Calculated properties

WC gives orthorhombic Sn in #74 (remark: doubtful: it includes the strain energy of another functional's geometry) an E − E(Pm$\bar{3}$m) of -58.04 meV per atom.

DFT-PBE predicts that Co2Ni3Si10 in Immm has a distance from Ni to its farthest first-shell neighbor of 2.355 Å.

MACE-MPA-0 (machine-learned potential) gives tetragonal BiTlGe$_2$N$_4$ in #82 (remark: doubtful: it relaxed to a cell whose proportions differ from the given one's by over 8%) a min. optical phonon freq. at Γ (imag. as negative) of -33.82 cm-1.

GW (G0W0@PBE) predicts that CuAu-ordered GaAlN2 in P-4m2 (-3% uniaxial strain along [001]) has a theoretical band gap of 4.2 eV.

DFT-PBE gives trigonal MoNbS$_3$Se in #156 (+0.5% uniaxial strain parallel to [1$\bar{1}$00]) a density of states within about 0.2 eV of the Fermi energy of 0.447 states/eV per atom.

GFN1-xTB (tight binding) gives NbMo2TaS8 in P-6m2 (at 1 GPa) a cell volume per atom of 17 Å³ per atom.

PET-OMat-S (machine-learned potential) predicts that Fe3Co2Ni in P4/mmm (-2.4% biaxial strain in the (001) plane) has an elastic strain energy of 2.199 meV per atom and a half-trace of the in-plane stress tensor (compression negative) of -0.741 GPa.

PET-OMat-S (machine-learned potential) gives fluorite-type VH$_2$ an isotropic shear modulus μ (Hill approximation) of 75.41 GPa, a Hill Young's modulus E$_H$ of 197.4 GPa, an elastic stiffness constant C$_{11}$ of 261.8 GPa, an elastic stiffness constant C$_{12}$ of 127.0 GPa, an elastic stiffness constant C$_{44}$ of 81.27 GPa and a Hill-averaged Poisson ratio of 0.309.

DFT-PBEsol gives rhombohedral AgNi$_3$Li$_3$O$_8$ in #166 ((0001)-plane biaxial strain: +1%) a spin polarization near E$_F$ of 46.46 %, a maximum local spin moment of 0.576 Bohr magnetons, an elastic strain energy of 1.537 meV per atom and a half-trace of the in-plane stress tensor (compression negative) of 2.840 GPa.

DFT-PBEsol predicts that tetragonal Sn$_4$PbTe$_5$ in #139 has a theoretical band gap of 0.0 eV.

DFT-PBE gives tetragonal TaAlO$_4$ in #119 ((001)-plane biaxial strain: -2%) an out-of-plane strain normal to (001) of 2.418 %.

DFT-PBEsol gives rhombohedral B$_{13}$C$_2$ in #166 ((10$\bar{1}$0)-plane biaxial strain: -0.75%) a density of states within about 0.4 eV of the Fermi energy of 0.201 states/eV per atom.

GFN1-xTB (tight binding) predicts that 4H-Ge (+2.4% (0001) biaxial strain, out-of-plane dimension fixed) has an elastic strain energy of 13.51 meV per atom and a half-trace of the in-plane stress tensor (compression negative) of 3.443 GPa.

r²SCAN+D3(BJ) gives HfSSe in P3m1 a conduction-band effective mass of 0.57 m_0.

DFT-PBE predicts that trigonal Zn$_3$S$_2$Se in #156 ((11$\bar{2}$0)-plane biaxial strain: -2.4%) has a unit-cell edge length a of 3.867 Å, a unit-cell parameter c of 9.376 Å, a ρ$_{calc}$ of 4.545 g/cm^3, a mean distance to the closest neighbouring atom of 2.344 Å, a smallest first-neighbour distance of selenium of 2.411 Å and a distance from Se to its farthest first-shell neighbor of 2.444 Å.

Experiment gives InNi2 (P63/mmc) a = 4.189, c = 5.123 Å. DFT-r2SCAN predicts that hexagonal InNi$_2$ has a ρ$_{calc}$ of 9.413 g/cm^3, a mean distance to the closest neighbouring atom of 2.508 Å, a unit-cell edge length a of 4.269 Å, a unit-cell parameter c of 5.190 Å and an average distance from the Ni site to its first coordination shell of 2.717 Å.